magnesium oxide, Mn_Mg defect, charge 0, spin 5/2, about Oh symmetry, nucleus: Mn with 6 O at 2.16 Å, part of the defect and with the most spin; PBEsol on HSE06 geometries (remark: not checked against measurements); ⁵⁵Mn NQCC (eQV_zz/h) 0.00 MHz